Simulation summary

Compound  Symmetry  Method  Magnetic moment [μB per atom]
ThUAl6  Fm-3m  PBE  0.34
Ba3Mo4Rh2P6  I4/mmm  PBE  0.00